DFT results

With HSE06-D3(BJ)//r2SCAN+rVV10, we obtain for the reaction N-H* + RuCp2 → N-Ru(C5H5)* + CpH (RuCp2 = bis(cyclopentadienyl)ruthenium) at a full inhibitor layer of acetic acid (bound by AcOH + NH2* → C2H3O2* + NH3; 4.3 per nm²), less one molecule per cell, on a-Si3N4 surface bearing 4.3 NH2 groups and 4.3 NH groups per nm² (lateral cell area: 1.16 nm²) (remark: not checked against measurements; its edge-sharing tetrahedra may be unusually reactive; one patch of a glass that a learned potential made; the slab has a lower form) a TS energy relative to separated reactants of 2.78 eV, an activation barrier relative to the adsorbed state of 3.64 eV, a shift of the transition-state energy by the inhibitor, inhibited less uninhibited surface, each at its best site of 0.93 eV, a reaction energy before product desorption, relative to the separated reactants of 2.02 eV and a reaction energy including product desorption, relative to the separated reactants of 2.46 eV.
With scalar-relativistic r2SCAN, we obtain for an isolated pair of neutral Pd and Re atoms (lowest electronic state found, classical scattering by the repulsive part of the potential, by centre-of-mass energy) (remark: not checked against measurements) a cross section for momentum transfer at an energy of 100 eV of 4.94 Å², a cross section for momentum transfer at an energy of 300 eV of 3.33 Å², a cross section for momentum transfer at an energy of 1000 eV of 1.99 Å² and a cross section for momentum transfer at an energy of 3000 eV of 1.13 Å².
With DFT-HSE06, we obtain for tetragonal (P42/nmc) ZrO2 co-doped with Y on 6.25% and Ti on 3.12% of the cation sites, with compensating vacancies on 1.56% of the O sites (relaxed lattice parameters and positions (zero stress), one Zr29Y2TiO63 SQS, no configurational averaging) (remark: not checked against measurements) a shortest edge length of the pseudo-cubic unit cell of 5.092 Å, a second-longest pseudocubic lattice parameter of 5.092 Å and a maximum pseudocubic lattice parameter of 5.172 Å.
Calculations on gaseous OsCp2 (name: bis(cyclopentadienyl)osmium) with r2SCAN-D4//ωB97X-D3(BJ) yield a vertical ionization potential of 7.00 eV.
With DFT-PBEsol, we obtain for a lone tungsten atom on ruthenium (0001) carrying 25% of a monolayer of carbon (remark: not checked against measurements; the adatom is metastable, as it's lower once it enters or rearranges the surface; it may sink or react before it hops; the added element's arrangement is assumed) an adatom migration barrier for hopping in the most favorable direction of 1.176 eV.
Calculations on YRu4Sn6 (space group I-42m) (r2SCAN structure) with PBEsol + Boltzmann transport with a constant mean free path (remark: the same calculation in r2SCAN missed its lab check) yield a nH(295 K) from the magnitude of the mean Hall coefficient of 1.19 ×10²² cm⁻³ and a Hall mobility per nm of mean free path at 295 K of 1.34 cm²/(V s).
With RPBE//r2SCAN+rVV10, we obtain for the reaction BH3(g) → BH2* + H* (dissociative adsorption) at the two atoms of the upper terrace's last dimer (bare Si and bare Si) on otherwise hydrogen-terminated Si(001) 2x1 surface with rebonded SB-type steps (4.73 nm² slab cell) (remark: r2SCAN+rVV10 missed its lab check on barriers) an Ea from the adsorbed state of 0.07 eV, a transition state energy with respect to the isolated reactants of -1.73 eV and a backward reaction barrier of 0.04 eV.
With r2SCAN+rVV10, we obtain for Ti lattice-matched in-plane to an Ir(110) substrate (overlayer coverage Θ = 1 monolayer) a work function Φ of 3.53 eV, a d_min between first-ML atoms and substrate Ir of 2.59 Å, a Bader charge per atom in the first layer of 1.15 e, an absolute value of the Hirshfeld-projected spin moment per atom, top layer of 0.83 Bohr magnetons and a d-band center (εd) of the topmost layer relative to EF of 0.99 eV.
With r2SCAN+rVV10, we obtain for a short-circuited MIM structure (insulator: wurtzite GaN(0001), electrodes: NiAl(110)) (8 cation planes thick, CsCl-type NiAl strained to fit the film, abrupt single-domain model, at the interface that the polarization points away from) (remark: not checked against measurements) a density of atomic contacts across the interface between film-side N and electrode-side Al of 9.1 per nm², a minimum d(N–Al) across the interface (film N, electrode Al) of 1.93 Å, an average contact length d_avg from nitrogen in the film to aluminum in the electrode of 1.98 Å, a density of atomic contacts across the interface between film-side N and electrode-side Ni of 2.3 per nm², a minimum d(N–Ni) across the interface (film N, electrode Ni) of 2.14 Å and an average contact length d_avg from nitrogen in the film to nickel in the electrode of 2.14 Å.
Calculations on an O atom (bonded to 2 Ga and 1 Zn; to 3 Ga and 1 Zn without the defect; 3.03 Å from the defect) at an O vacancy holding one H (charge -1; as H on metal; the missing O was bonded to 2 In, 1 Ga and 1 Zn; nearest metals In at 2.0 Å, In at 2.2 Å, Ga at 2.2 Å, Zn at 2.3 Å and Ga at 3.5 Å) in amorphous In-Ga-Zn oxide (In:Ga:Zn = 1:3:2) with DFT-r2SCAN (remark: not checked against measurements; a learned potential made the glass; metals trap two of the electrons, and in HSE06 such forms are almost never as stable as charge +1; without the cell's charged background, about 0.2 eV higher per unit of positive charge; with the core hole its sign may differ) yield an O 1s BE shift (initial state only) vs. mean O BE of the defect-free film of 0.11 eV and an O 1s BE shift (initial state only, same atom, defective minus pristine) of -0.01 eV.
Calculations on the gas-phase dissociative ionization e⁻ + Ni(CO)2(SMe2) → Ni(CO)2⁺ + Me2S + 2 e⁻ with r2SCAN-D4//ωB97X-D3(BJ) (remark: not checked against measurements; the double hybrid and the other functionals disagree) yield a minimum energy thermochemically required for the reaction at 0 K of 9.67 eV.
Calculations on O on C's site next to O on C's site in 3C-SiC (space group F-43m) (in its lowest form at each charge) with DD-r2SCAN (remark: the pair may not be bound; not checked against measurements) yield a transition level ε(+4/+2) measured from the VBM of 0.83 eV, a pressure coefficient of ε(+4/+2) − EV of 6 meV/GPa and a linear pressure coefficient of E_CBM − ε(+4/+2) of -8 meV/GPa.
With PBEsol on r2SCAN geometries, we obtain for vacancy-mediated migration of silver in diniobium nitride (space group P-31m) (replacing niobium, with a niobium-site vacancy as its partner) (remark: not checked against measurements; activation energies built on it missed their lab check) a migration energy in the (001) plane of 3.38 eV, an Em (3D), upper bound of 3.64 eV and an E_saddle,max (solute hops) − E_min (solute–vacancy pair) of 0.88 eV.
Calculations on the reaction AuCl(NH3)(g) + e⁻ → Au(NH3)⁺(g) + Cl⁻(g) + e⁻ with B2GP-PLYP-D3(BJ)//ωB97X-D3(BJ) (remark: not checked against measurements) yield a minimum energy thermochemically required for the reaction at 0 K of 7.63 eV.
Calculations on the reaction SiH3* + H* → SiH2* + H2(g) (elimination from an adsorbed fragment; the group's H leaves with the other site's H) at neighbouring atoms of two dimers in one row (Ge-SiH3 and Ge-H) on otherwise hydrogen-covered germanium (001)-(2×1) surface (2.56 nm² slab cell) with HSE06-D3(BJ)//r2SCAN+rVV10 (remark: not checked against measurements) yield a best-site reaction energy, products separated of 1.14 eV.
With LAK on r2SCAN geometries, we obtain for an O atom (bonded to 3 In; to 2 In and 1 Zn without the defect; 1.68 Å from the defect) at an O vacancy (charge +2; the missing O was bonded to 4 In; nearest metals In at 2.1 Å, In at 2.3 Å, In at 2.3 Å, In at 2.6 Å and Zn at 3.0 Å) in amorphous indium-zinc oxide (1:1 In:Zn) (remark: such values missed their lab check; a learned potential made the glass) a ¹⁷O quadrupolar coupling constant C_Q of -3.82 MHz.
With CCSD(T)//ωB97X-D3(BJ), we obtain for the bimolecular gas-phase abstraction step H + MoBr4 → MoBr3 + HBr (remark: the same calculation in ωB97M-V missed its lab check on activation energies; its basis overbinds saddles with such heavy atoms, so the barrier is probably too low) a 298 K activation enthalpy along the spin-quartet route from the free reactants of 12.9 kJ/mol.
With r2SCAN on r2SCAN+rVV10 geometries, we obtain for a surface Ir atom (bonded to 9 Ir, and to Cl of the adsorbate; level with the adsorbate-free surface's top heavy atom; one of 4 alike) beside reacted Si2Cl6 (split into Cl2Si (on Ir), Cl3Si (on Ir) and Cl (on Ir)) on adsorbate-free Ir (111) facet (adsorbate coverage of 0.98 per nm²) (remark: other products may be lower) a ground-state partial charge on Ir from Bader analysis of 0.06 e, a q_Bader(Ir) with the core hole (hole charge included) of -0.10 e and a spread of the Ir 4f7/2 initial-state shifts across like atoms (highest minus lowest) of 0.14 eV.
Calculations on LiRh3 (space group Imm2) (relaxed using the r2SCAN functional, a the shortest axis and b the longest) with LAK + Boltzmann transport with a constant mean free path (remark: the same calculation in r2SCAN missed its lab check; so anisotropic that a polycrystal's value can lie far from the mean) yield a weak-field ordinary Hall coefficient at 295 K with the magnetic field along the a axis of 0.697 ×10⁻¹⁰ m³/C, an ordinary Hall coefficient R0 at 295 K in a weak field parallel to b (negative for electron-like carriers) of 0.681 ×10⁻¹⁰ m³/C, an ordinary Hall coefficient R0 in the low-field limit (T = 295 K, H ∥ c, negative for electrons) of 1.34 ×10⁻¹⁰ m³/C and a directional mean of the ordinary Hall coefficient for ωcτ ≪ 1 at 295 K (RH < 0 for electrons) of 0.906 ×10⁻¹⁰ m³/C.
With DFT-r2SCAN, we obtain for the F(i) defect in boron nitride (space group F-43m) (net charge -1 e) an onsite force constant Φii of the fluorine atom along any direction of 30.5 eV/Å².
With DFT-PBEsol, we obtain for B3-type GaN with cation-site occupancies of 8.33% Ca and 8.33% Ge (relaxed lattice parameters and positions (zero stress), one Ga40Ca4Ge4N48 SQS, no configurational averaging) (remark: not checked against measurements) a relative energy with respect to the wurtzite phase of 3.0 meV per formula unit.
Calculations on La/F co-substituted polar orthorhombic ZrO2, La at 12.5% of the cation sublattice and F at 6.25% of the anion sublattice (relaxed lattice parameters and positions (zero stress), one Zr28La4O60F4 SQS, no configurational averaging) with r2SCAN+rVV10 yield an ECN(F) of 2.7 and an average first-shell bond length of F of 2.245 Å.
Calculations on the etch step (*Si)GeCl3 → *SiCl + GeCl2(g) (GeCl2 leaving; once the site has reacted with 2 HCl) on Si0.5Ge0.5(100)-2×1 with one Cl saturating the dangling bond of each dimer atom (Ge site with initial bond lengths Ge–Cl 2.15, 2.16, 2.16 Å and Ge–Si 2.45 Å, 2.16 and 2.45 Å bonds cleaved, 1.22 nm² cell) with r2SCAN+rVV10 (remark: includes the strain of a crowded layer; may include the relief of strain in an etched pit; one random arrangement of the alloy) yield an outward dipole difference per cell, μ_final − μ_initial, between the surfaces after and before the step, with any gaseous product desorbed of 0.06 e Å.
Calculations on the reaction MoOI2* → MoI2* + O* on Si-terminated hexagonal MoSi2(10-11) with harmonic transition-state theory on r2SCAN+rVV10//rev-vdW-DF2 (remark: the same calculation in rev-vdW-DF2 missed its lab check on barriers) yield a log10(kf/s⁻¹) at 200 °C of 4.1, a log10(kf/s⁻¹) at 300 °C of 5.6, a log10(kf/s⁻¹) at 400 °C of 6.7 and a log₁₀(k_−1/s⁻¹), reverse step, per site with θ = 1 for each reacting adsorbate, T = 300 °C of 6.3.